Formula	Case	Method	Remark	Result
AlMg	slab cut parallel to the (11-20) plane, film thickness ~9 Å, {110}-oriented with respect to the parent cubic axes, Pb in place of the outermost Mg	LDA	doubtful	density of states N(E) averaged over approximately E_F ± 0.2 eV 0.413 states/eV per atom
MoPt2-type Ni2V (010)	thickness t = 3.6 Å	PBEsol	-	density of states N(E) averaged over approximately E_F ± 0.2 eV 1.544 states/eV per atom; degree of spin polarisation around E_F 2.42 %; maximum local spin moment 1.367 Bohr magnetons